- RuPtO4 [Cmmm], at 6 GPa: DFT-PBEsol (remark: without LO-TO splitting) highest optical phonon frequency at Γ 757 cm⁻¹
- RbHS [Cmc2₁], at 3 GPa: DFT (LDA) V/N 20.1 Å³ per atom